Calculated properties

Compound & Symmetry & Case & Theory & Remark & Result \\
\hline
Sn₂CrTe₂F₂ & P-4m2 & (001) biaxial strain, ε∥ = +4.5%, ε⊥ = 0 & PBEsol & not the ground state & density of states within about 0.4 eV of the Fermi level 0.589 states/eV per atom; largest spin moment on one atom 3.529 μB; energy relative to the unstrained cell 30.09 meV/atom; mean in-plane stress, positive in tension 4.311 GPa \\
TaW₄MoN₆ & P-6m2 & under biaxial strain of +3% in the (11-20) plane & r2SCAN & - & density of states within about 0.4 eV of the Fermi level 0.504 states/eV per atom; mean in-plane stress, positive in tension 20.52 GPa \\
ZrMoSi2C4 & P3m1 & P3m1 order with 10% unlike pairs & r2SCAN+D3(BJ)-ATM & doubtful: the average over energy may be far from the value at the Fermi level itself, and can even change the other way & density of states within about 0.4 eV of the Fermi level 0.264 states/eV per atom \\
V₄AgAuS₈ & Cm & pressure: 3 GPa & LDA & - & density of states within about 0.4 eV of the Fermi level 0.578 states/eV per atom \\
Co₃PtPd & R3m & AFM, alternating (11-20) planes & AM05 & - & density of states within about 0.4 eV of the Fermi level 1.997 states/eV per atom; largest spin moment on one atom 1.685 μB \\
Ti₃VC₂P₂ & P-6m2 & ordered P-6m2 structure with 20% unlike-atom pairs & r2SCAN & - & density of states within about 0.4 eV of the Fermi level 0.437 states/eV per atom; energy relative to the P3m1 order -0.297 meV/atom \\
FeCo₃Pd & P-1 & [010] axis strained uniaxially by +1.5% & r2SCAN & - & density of states within about 0.4 eV of the Fermi level 0.793 states/eV per atom; spin polarisation near the Fermi level -68.70 %; largest spin moment on one atom 2.973 μB \\
Yb₄SiSe₃ & Cmmm & - & PBEsol & doubtful: the average over energy may be far from the value at the Fermi level itself, and can even change the other way & density of states within about 0.4 eV of the Fermi level 5.797 states/eV per atom \\
Zr₅CdPb₃ & P6₃/mcm & under biaxial strain of -0.5% in the (0001) plane & PBEsol & - & density of states within about 0.4 eV of the Fermi level 0.751 states/eV per atom; energy relative to the unstrained cell 1.132 meV/atom; mean in-plane stress, positive in tension -1.307 GPa \\
Co₆NiPd & Pm & ordered Pm structure with 56% unlike-atom pairs & r2SCAN & - & density of states within about 0.4 eV of the Fermi level 0.788 states/eV per atom; spin polarisation near the Fermi level -66.87 %; largest spin moment on one atom 1.968 μB; energy relative to the Pmm2 order -0.637 meV/atom \\
Cr₂Pt₉Cu & I4/mmm & ordered I4/mmm structure with 67% unlike-atom pairs & vdW-DF2 & - & density of states within about 0.4 eV of the Fermi level 1.032 states/eV per atom; spin polarisation near the Fermi level 33.04 %; largest spin moment on one atom 2.438 μB \\
Li2UO3 & C2/m & - & r2SCAN & doubtful & density of states within about 0.4 eV of the Fermi level 0.298 states/eV per atom; spin polarisation near the Fermi level 99.99 % \\